Calculated properties

- a-InGaZnO4 obtained at a quenching rate of 3 K ps⁻¹, In atom (bonded to 6 O and 1 H; to 7 O without the defect; 2.03 Å from the defect) at an O vacancy holding two H (charge 0; as two H on metals; the missing O was bonded to 3 In and 1 Zn; nearest metals Zn at 1.9 Å, In at 2.2 Å, In at 2.2 Å, In at 2.3 Å and Ga at 3.1 Å): r²SCAN (remark: such values missed their lab check, which had only other elements; a learned potential made the glass) ¹¹⁵In quadrupolar coupling constant C_Q 68 MHz, electric-field-gradient (EFG) asymmetry η 0.47